Computed values

Cs2TiGe3O9 in P6_3/m, no. 176 by r2SCAN meta-GGA -> elastic shear modulus 46 GPa, modulus of elasticity in tension 113 GPa
yttrium tin sulfide Y6SnS4 in Cmcm, no. 63, (130) surface by r2SCAN meta-GGA (remark: on (130), with the saddle 0.13 eV below the gas) -> r2SCAN activation energy for H2 dissociation from the gas phase 0 eV
potassium tin oxide K2SnO2 in P-1, no. 2 by HSE06 hybrid DFT -> calculated band-gap energy 2.22 eV
CuNbO3F in P-1, no. 2 by r2SCAN+U -> elastic shear modulus 51 GPa, modulus of elasticity in tension 132 GPa